Calculated properties

Formula  Case  Method  Remark  Result
a-Al2O3 (7.2 OH/nm²)  HfCl4 adsorbed, A = 1.11 nm² per cell  HSE06-D3(BJ)//r2SCAN+rVV10  not checked against measurements; includes a surface proton's move; one patch of a glass that a learned potential made; the slab has a lower form  adsorption energy for molecular (undissociated) adsorption, negative if favorable -2.77 eV
non-crystalline In-Zn oxide of metal composition In:Zn = 1:1  In atom (bonded to 5 O at 2.08 to 2.42 Å), defect-free, melt-quenched sample 2  LAK on r2SCAN geometries  such values missed their lab check, which had only other elements; a learned potential made the glass  ¹¹⁵In quadrupolar coupling constant C_Q 173 MHz